When a (100) slab of La5Ir2Zn5 (C2/m, #12) (film thickness 17.2 Å) is calculated with MS-PBEl, the electron work function is 2.46 eV.
We ran r²SCAN on MgZnSe2 (Pna21) and found that its calculated minimum vertical band gap is 2.658 eV.
We ran r²SCAN on Nb5CrW4 (Cm, #8) and found that its average DOS within approximately ±0.4 eV of the Fermi level is 0.707 states/eV per atom and its mixing enthalpy with respect to C2/m Cr3W2 and C2/m Nb3W2 is 9.227 meV per atom.
When Cu4Ge2Te3Se3 (P1, #1) is calculated with HLE16, the harmonic average of the effective mass of holes over crystal directions is 0.287 m0 and the median of the optical transition energies is 2.444 eV.
When a (100) slab of GaAl2P2Sb (I-4m2, #119) (film thickness 6.0 Å) is calculated with r²SCAN, the calculated band gap is 0.00 eV.
We ran PBEsol on the (11-20) surface of MgLu2TiO6 (R-3) (5.4 Å film) and found that its surface energy is 1.12 J m-2.
When Tl3SCl (C2/m, #12) is calculated with HSE06, the calculated maximum gap around the Fermi energy is 0.621 eV and the calculated HOMO-LUMO gap is 0.621 eV.
We ran HSE06 on Se substituting for Te (SeTe) in Pd6SnTe2 (P31m, #157) (1 in every 12 substituted) and found that its ΔE_sub is 0.33 eV.